| Crystal | Symmetry | Functional | Remark | ΔHf [eV per atom] |
|---|---|---|---|---|
| BaSrGa₂F₁₀ | No. 5 | SevenNet-l3i5 (machine-learned potential) | - | -3.23 |
| Ag₅SnSe₆ | No. 12 | r2SCAN+SOC | doubtful: it includes the strain energy of another functional's geometry | -0.18 |
| TaCrAlC | No. 187 | PBEsol | - | -0.35 |
| Fe₆Ga₂B | No. 189 | MS-B86bl | doubtful: it includes the strain energy of another functional's geometry | -0.19 |
| Li2IrCl6 | R-3 | r2SCAN+D3(BJ) | - | -1.32 |
| Pb₅SSe₄ | No. 71 | BLYP | - | -0.68 |
| MgSc₂Au₂ | No. 127 | PBEsol | - | -0.71 |
| Co₂Al₃Si | No. 227 | HSE06 | - | -0.36 |
| Ni₆In₂C | No. 225 | r2SCAN | - | -0.12 |
| TaPt₃Ni | No. 15 | r2SCAN | - | -0.55 |
| CdZnSnPbAs₄ | No. 82 | PBEsol | - | -0.03 |
| Ag₂FeCuAs₂O₈ | No. 81 | HSE06 | doubtful: it relaxed to a cell whose proportions differ from the given one's by over 8% | -1.03 |
| FrKI2 | R-3m | PET-MAD-S 1.6 (machine-learned potential) | - | -1.81 |
| Sr₈Cd₂In₂SnSi₃ | No. 42 | r2SCAN | - | -0.50 |
| Hf3RhAu2Al3 | P-62m | HSE06 | doubtful: it includes the strain energy of another functional's geometry | -0.82 |
| GaAl₃P₂Sb₂ | No. 8 | r2SCAN | - | -0.42 |